Computed values

TaTi3Si3Ge (Pmm2, #25), +1.2% equibiaxial strain in (001); PBEsol; V/N 15.0 Å³ per atom
CdZnSSe (Pmc21, #26); MACE-MPA-0 (machine-learned potential); V/N 24.9 Å³ per atom